GGA-PBE predicts that BiGaNi2 (space group Pmn21) (+1.6% biaxial strain parallel to (001), zero out-of-plane strain) has a computed bandgap energy of 0.00 eV.